First-principles data

- low-density amorphous InGaZnO4 (5.24 g/cm³), In atom (bonded to 5 O at 2.06 to 2.23 Å), pristine, quenched model 1: LAK on r2SCAN geometries (remark: such values missed their lab check, which had only other elements; a learned potential made the glass) C_Q (e²qQ/h) of ¹¹⁵In 199 MHz
- the reaction TiF4* + H* → TiF3* + HF* on Si-terminated C49-TiSi2(021) (axes a < c < b): optB88-vdW//rev-vdW-DF2 (remark: this method puts whole depositions too far uphill; the surface itself rearranges) reaction energy for separately adsorbed reactants and products 0.60 eV
- alpha-AlF3, O in an interstitial position (O_{i}): DD-RSH-CAM (remark: the guest may have taken a host atom's site) shortest O–Al bond length, q = -2 1.66 angstrom
- amorphous Ga-Zn-O with Ga:Zn = 1:5, Ga atom (bonded to 4 O; 3.94 Å from the defect) at an O vacancy holding one H (charge -1; as H on metal; the missing O was bonded to 4 Zn; nearest metals Zn at 1.4 Å, Zn at 1.6 Å, Zn at 1.8 Å, Zn at 2.2 Å and Zn at 3.6 Å): LAK on r2SCAN geometries (remark: such values missed their lab check; a learned potential made the glass; metals trap two of the electrons, and in HSE06 such forms are almost never as stable as charge +1) ⁷¹Ga C_Q 24.7 MHz
- Ru [#194], N in an interstitial position (N_{i}), energetically favored site, nitrogen surrounded by 6 Ru, supplied by NH3 decomposition giving off H2: RPBE on rescaled r2SCAN geometries (remark: the same calculation in r2SCAN missed its lab check on heats of solution) E_sol (no ZPE) 2.93 eV, heat of solution with the ZPE correction calculated in r2SCAN 2.52 eV
- clean (110) surface of tungsten, reaction Mo(NtBu)2(NMe2)2 → Mo(NtBu)(NMe2)2* + NtBu* (Mo(NtBu)2(NMe2)2 = bis(tert-butylimido)bis(dimethylamido)molybdenum) at a full inhibitor layer of butylphosphonic acid (bound by BuPO3H2 → PC4H10O3* + ½ H2; 5.4 per nm²), less one molecule per cell,, lateral cell area 1.48 nm², under 10 Pa of gas: transition-state theory on rev-vdW-DF2//r2SCAN+rVV10 (remark: not checked against measurements; a surface atom is drawn up, over an unknown barrier; from a constrained structure, not a true saddle; the reference layer relaxed to a lower form; the top may be a constrained point on the way into the layer; with estimated vibrations) log10[k(250 °C)/s⁻¹] for the adsorbed precursor state reacting -79.7
- CH2OH/Mo(321): r2SCAN+rVV10//rev-vdW-DF2 (remark: the same calculation in rev-vdW-DF2 missed its lab check) energy of formation from CH4(g), H2O(g) and H2(g) 0.24 eV
- F adatom overlayer on Rh(211), slab cell with a surface area of 1.07 nm²: rev-vdW-DF2 (remark: the surface itself rearranges) average formation energy per adsorbed species at 15.0 per square nanometre, relative to F2 in the gas phase -2.37 eV
- oxidation of the Si-Si bond in the silicon cluster model SiH2(OH)-SiH2SiH3 by H2O2 in aqueous solution, multistep oxidation in 1 M etchant with 3 extra explicit solvent waters: ωB97M-V/C-PCM//B3LYP-D4 (remark: this method missed its lab check) G(reactant complex) − G(separated reactants) at 25 °C 22.4 kJ/mol, G_rel of the Si–O bond-forming, H-transfer transition state TS1 (25 °C, zero at separated reactants) 79.6 kJ/mol, Gibbs energy of the addition intermediate at 25 °C measured from the isolated reactants 80.8 kJ/mol, ΔG(25 °C) for separated reactants → TS2 (Si–Si and O–O cleavage with Si–O formation and H transfer) 107.9 kJ/mol, ΔGPC relative to isolated reactants (T = 25 °C) -506.2 kJ/mol
- MoF5* → MoF4* + F* on the Si-terminated (10-11) surface of hexagonal MoSi2: r2SCAN+rVV10//rev-vdW-DF2 (remark: the same calculation in rev-vdW-DF2 missed its lab check; the surface itself rearranges; it probably has a faster way to split; further bonds break past the saddle) activation energy from the adsorbed reactant 0.28 eV, saddle-point energy with respect to the gaseous reactant -2.68 eV
- amorphous Ga2O3, O atom (bonded to 3 Ga; 2.79 Å from the defect) at interstitial H (charge +1; as a hydroxyl; nearest metals Ga at 2.4 Å, Ga at 2.5 Å, Ga at 3.0 Å, Ga at 3.3 Å and Ga at 3.4 Å): HSE06 on r2SCAN geometries (remark: such values missed their lab check; a learned potential made the glass) electric quadrupole coupling constant C_Q of the O-17 nucleus 4.18 MHz
- Mo(110)/amorphous Al2O3/Mo(110) stack, O atom (bonded to 1 Al at 1.81 Å and 3 Mo at 2.09 to 2.15 Å; 1.3 Å outside the electrode's outer plane) in a stack: r2SCAN ΔSCF (remark: atoms' shifts narrowly missed their lab check; one small model of the interface; the stack has a lower, rebuilt form; the oxide's binding energies are probably too high) Fermi-level-referenced O 1s binding energy (calibrated with one measured line) 531.12 eV